DFT results

| Crystal | Symmetry | Case | Theory | Result |
|---|---|---|---|---|
| ZrRuZn4 | F-43m | 99Ru Mössbauer resonance | r²SCAN | Ru isomer shift relative to Ru metal -0.63 mm/s; Ru Mössbauer quadrupole coupling constant e²qQ 0.00 mm/s |
| TaNb3Ru2 | Cmmm | 99Ru Mössbauer resonance | r²SCAN | Ru isomer shift relative to Ru metal 0.03 mm/s; Ru Mössbauer quadrupole coupling constant e²qQ 0.34 mm/s; main component V_zz of the EFG tensor at Ru 4.42 ×10²¹ V/m²; Ru-site field-gradient asymmetry parameter 0.17 |
| Ag3RuBr2F6 | C2/m | 99Ru Mössbauer spectrum | r²SCAN | Ru isomer shift relative to Ru metal -0.03 mm/s; Ru Mössbauer quadrupole coupling constant e²qQ -0.29 mm/s; main component V_zz of the EFG tensor at Ru -3.70 ×10²¹ V/m²; Ru-site field-gradient asymmetry parameter 0.12 |
| Mg8RuAg2 | C2/m | 99Ru Mössbauer resonance | r²SCAN | Ru isomer shift relative to Ru metal -0.41 mm/s; Ru Mössbauer quadrupole coupling constant e²qQ -0.17 mm/s; main component V_zz of the EFG tensor at Ru -2.19 ×10²¹ V/m²; Ru-site field-gradient asymmetry parameter 0.57 |
| ScRuAl | Imma | 99Ru Mössbauer resonance | r²SCAN | Ru isomer shift relative to Ru metal -0.14 mm/s; Ru Mössbauer quadrupole coupling constant e²qQ -1.07 mm/s; main component V_zz of the EFG tensor at Ru -13.8 ×10²¹ V/m²; Ru-site field-gradient asymmetry parameter 0.36 |
| NbCoRuZn | F-43m | 99Ru Mössbauer spectrum | r²SCAN | Ru isomer shift relative to Ru metal -0.17 mm/s; Ru Mössbauer quadrupole coupling constant e²qQ 0.00 mm/s; main component V_zz of the EFG tensor at Ru -0.019 ×10²¹ V/m²; Ru-site field-gradient asymmetry parameter 0.00 |
| CdRuF6 | R-3 | 99Ru Mössbauer spectrum | r²SCAN | Ru isomer shift relative to Ru metal -0.34 mm/s; Ru Mössbauer quadrupole coupling constant e²qQ 1.88 mm/s; main component V_zz of the EFG tensor at Ru 24.3 ×10²¹ V/m²; Ru-site field-gradient asymmetry parameter 0.08 |
| Ti3Ru2Rh | P4/mmm | 99Ru Mössbauer resonance | r²SCAN | Ru isomer shift relative to Ru metal 0.02 mm/s; Ru Mössbauer quadrupole coupling constant e²qQ 0.02 mm/s; main component V_zz of the EFG tensor at Ru 0.22 ×10²¹ V/m²; Ru-site field-gradient asymmetry parameter 0.00 |
| La3RuGa2 | Pnma | 99Ru Mössbauer resonance | r²SCAN | Ru isomer shift relative to Ru metal -0.08 mm/s; Ru Mössbauer quadrupole coupling constant e²qQ 1.08 mm/s; main component V_zz of the EFG tensor at Ru 13.9 ×10²¹ V/m²; Ru-site field-gradient asymmetry parameter 0.67 |
| Ru2O5 | C2/c | 99Ru Mössbauer resonance | r²SCAN | Ru isomer shift relative to Ru metal 0.03 mm/s; Ru Mössbauer quadrupole coupling constant e²qQ 0.22 mm/s; main component V_zz of the EFG tensor at Ru 2.84 ×10²¹ V/m²; Ru-site field-gradient asymmetry parameter 0.84 |
| Ti2FeRu | Fm-3m | 99Ru Mössbauer resonance | r²SCAN | Ru isomer shift relative to Ru metal 0.17 mm/s; Ru Mössbauer quadrupole coupling constant e²qQ 0.00 mm/s |
| Ru2PdGa4 | I4/mmm | 99Ru Mössbauer resonance | r²SCAN | Ru isomer shift relative to Ru metal -0.58 mm/s; Ru Mössbauer quadrupole coupling constant e²qQ 0.36 mm/s; main component V_zz of the EFG tensor at Ru 4.60 ×10²¹ V/m²; Ru-site field-gradient asymmetry parameter 0.65 |
| MnRuAl2 | P4/mmm | 99Ru Mössbauer resonance | r²SCAN | Ru isomer shift relative to Ru metal -0.43 mm/s; Ru Mössbauer quadrupole coupling constant e²qQ -0.37 mm/s; main component V_zz of the EFG tensor at Ru -4.76 ×10²¹ V/m²; Ru-site field-gradient asymmetry parameter 0.46 |
| WRuPt4 | C2/m | 99Ru Mössbauer resonance | r²SCAN | Ru isomer shift relative to Ru metal -0.36 mm/s; Ru Mössbauer quadrupole coupling constant e²qQ -0.20 mm/s; main component V_zz of the EFG tensor at Ru -2.59 ×10²¹ V/m²; Ru-site field-gradient asymmetry parameter 0.47 |
| RuPt5 | C2/m | 99Ru Mössbauer resonance | r²SCAN | Ru isomer shift relative to Ru metal -0.34 mm/s; Ru Mössbauer quadrupole coupling constant e²qQ 0.09 mm/s; main component V_zz of the EFG tensor at Ru 1.10 ×10²¹ V/m²; Ru-site field-gradient asymmetry parameter 0.55 |
| BaLaMg2Ru | P4/mmm | 99Ru Mössbauer resonance | r²SCAN | Ru isomer shift relative to Ru metal -0.34 mm/s; Ru Mössbauer quadrupole coupling constant e²qQ 1.34 mm/s; main component V_zz of the EFG tensor at Ru 17.3 ×10²¹ V/m²; Ru-site field-gradient asymmetry parameter 0.00 |